Computed values

[PBE+U] EuSr2WO6 [P21/c]: formation energy = -2.99 eV/atom
[PET-OMAD-S (machine-learned potential)] ZnLu2S4 [Fd-3m]: formation energy = -1.55 eV/atom
[r2SCAN] Zr2NbHfSi4 [Pm]: density = 6.982 g/cm³, mean distance to the nearest neighbour = 2.563 Å, lattice constant a = 5.229 Å, lattice constant b = 3.760 Å, lattice constant c = 6.848 Å, β of the conventional cell = 90.79 °
[r2SCAN] Ti2SnMoS8 [C2/m] (remark: doubtful: it includes the strain energy of another functional's geometry): formation energy = -0.97 eV/atom